When CoPdNi (P3m1) (-1% biaxial strain in the (11-20) plane) is calculated with SevenNet-0 (machine-learned potential), the E_strain is 2.559 meV per atom and the ⟨σ_∥⟩ (tension positive) is -3.226 GPa.